DFT results

compound; space group; method; result
Ga2SiTe; I-42d; Boltzmann equation in r2SCAN+rVV10; "fractional contribution of intermode tunnelling to κ_ph at T = 300 K from the phonon Boltzmann equation in r2SCAN 0.83 %; max-to-min anisotropy ratio of the phonon thermal conductivity at 300 K from r²SCAN BTE calculations 1.15; smallest eigenvalue of the κ_L tensor at 300 K (r2SCAN-BTE) 11.10 W/(m·K); r2SCAN Boltzmann-equation mean phonon linewidth relative to frequency at 300 K 0.59 %; r2SCAN BTE lattice thermal conductivity at 300 K, averaged over x, y and z 12.20 W/(m·K)"
NbCl4; C2/m; r2SCAN+rVV10; "κ_L along a at 300 K (BTE, r2SCAN) 0.83 W/(m·K); b-axis lattice thermal conductivity at 300 K from the Boltzmann transport equation with r2SCAN 6.68 W/(m·K); r2SCAN BTE lattice thermal conductivity along c at 300 K 0.88 W/(m·K); phonon mean free path at 50% cumulative lattice thermal conductivity at 300 K (BTE, r2SCAN) 13.1 nm; directionally averaged lattice thermal conductivity κ_l at 300 K for a monoisotopic composition (Peierls–Boltzmann equation, r2SCAN) 2.80 W/(m·K); τ_4ph⁻¹/τ_tot⁻¹ for heat-carrying modes (r2SCAN-BTE, T = 300 K) 19.5 %"